Calculations on AlB2-type yttrium diboride [P6/mmm, no. 191] (r2SCAN structure) with PBEsol + Boltzmann transport with a constant relaxation time (remark: the same calculation in r2SCAN missed its lab check on Hall coefficients for a constant mean free path; the mean Hall coefficient's sign depends on the scattering that is assumed) yield an ordinary weak-field Hall coefficient at 295 K (negative if electron-like) (field along a) of 1.39 ×10⁻¹⁰ m³/C, an ordinary weak-field Hall coefficient at 295 K (negative if electron-like) (field along c) of -0.074 ×10⁻¹⁰ m³/C and an ordinary weak-field Hall coefficient at 295 K (negative if electron-like) (averaged over directions) of 0.899 ×10⁻¹⁰ m³/C.

Calculations on ZrAu3 [Pmmn] (r2SCAN structure, axes a < c < b) with r2SCAN+SOC + Boltzmann transport with a constant relaxation time (remark: the same calculation in r2SCAN missed its lab check on Hall coefficients for a constant mean free path; the mean Hall coefficient's sign depends on the scattering that is assumed; so anisotropic that a polycrystal's value can lie far from the mean) yield an ordinary weak-field Hall coefficient at 295 K (negative if electron-like) (field along a) of -3.09 ×10⁻¹⁰ m³/C, an ordinary weak-field Hall coefficient at 295 K (negative if electron-like) (field along b) of -1.13 ×10⁻¹⁰ m³/C, an ordinary weak-field Hall coefficient at 295 K (negative if electron-like) (field along c) of -0.968 ×10⁻¹⁰ m³/C and an ordinary weak-field Hall coefficient at 295 K (negative if electron-like) (averaged over directions) of -1.73 ×10⁻¹⁰ m³/C.